First-principles data

DFT-PBEsol predicts that the band of the bend of OH bonded to Si (one mode per cell) at the reacting site after the step O-H* + Hf(NEt2)4 → O-Hf(NEt2)3* + HNEt2 on α-cristobalite SiO2(101) with 4.9 single silanols per nm² (1.6 nm² cell) (remark: such values missed their lab check in r2SCAN+rVV10; the product may have lower forms) has a harmonic wavenumber of 1295 cm-1.

r²SCAN+rVV10 gives the band of the Si-Cl stretch of Cl bonded to Si (one mode per cell) at the reacting site before the step Cl* + H* → HCl(g) (with both atoms from the first of two neighbouring top atoms that aren't dimerised (SiH-Cl and SiH-H); each site atom also has an outer H) on (001) face of silicon (2×1 structure, rest of the surface covered with H) (2.4 nm² cell) a harmonic wavenumber of 533 cm-1 and a harmonic wavenumber with D in place of H of 525 cm-1.

rev-vdW-DF2 gives the band of the rock of CH3 bonded to C (mixed with the skeletal bend at CH bonded to two C and N; the 7th highest in wavenumber of 8 such; one mode per cell) at the reacting site after the step SiH3(NiPr2) → SiH3* + NiPr2* on bare Mo(110) (1.1 nm² cell) (remark: such values missed their lab check in r2SCAN+rVV10; the product may have lower forms) a harmonic wavenumber of 404 cm-1.